Computed values

We ran HSE06 on Fe$_{5}$Ga (P4/mmm) and found that its density of states within about 0.2 eV of the Fermi level is 0.296 states/eV per atom, its spin polarisation near the Fermi level is -34.71 % and its largest spin moment on one atom is 2.892 μB.

When alpha-WB (I41/amd) is calculated with AM05, the density of states within about 0.2 eV of the Fermi level is 0.298 states/eV per atom.

When PdScSn$_{2}$ (P4/nmm) (at the lattice parameters of GdPdSn$_{2}$) is calculated with r2SCAN, the density of states within about 0.2 eV of the Fermi level is 0.557 states/eV per atom.

When ordered Hf$_{0.5}$Ti$_{1.5}$P (I4mm) is calculated with PBEsol, the density of states within about 0.2 eV of the Fermi level is 0.544 states/eV per atom, the shear modulus (Hill average) is 90.43 GPa, the Young's modulus (Hill average) is 229.7 GPa, the elastic constant C11 is 242.3 GPa, the elastic constant C12 is 143.2 GPa and the elastic constant C13 is 98.58 GPa.

When Pd$_{4}$PtTe (C2/m) is calculated with PBEsol, the density of states within about 0.2 eV of the Fermi level is 0.840 states/eV per atom.

We ran r2SCAN on AsCoIrLaP (C222) and found that its density of states within about 0.2 eV of the Fermi level is 0.534 states/eV per atom.

We ran OFR2 on Co2Sb3 (R-3c) and found that its density of states within about 0.2 eV of the Fermi level is 0.808 states/eV per atom.

We ran AM05 on Ag5Au3 (P4/mmm) and found that its density of states within about 0.2 eV of the Fermi level is 0.251 states/eV per atom.

We ran r2SCAN on Al$_{2}$LaSnZn (I4mm) and found that its density of states within about 0.2 eV of the Fermi level is 0.514 states/eV per atom.

We ran r2SCAN on Al$_{6}$Cu$_{3}$Mo (P3m1) and found that its density of states within about 0.2 eV of the Fermi level is 0.329 states/eV per atom.

When AgCdHgS$_{4}$Si (I$\bar{4}$) is calculated with r2SCAN, the density of states within about 0.2 eV of the Fermi level is 0.562 states/eV per atom.

When MnFe5PtCo (Amm2) (at 7.5 GPa) is calculated with WC, the density of states within about 0.2 eV of the Fermi level is 0.936 states/eV per atom, the spin polarisation near the Fermi level is 10.17 % and the largest spin moment on one atom is 2.593 μB.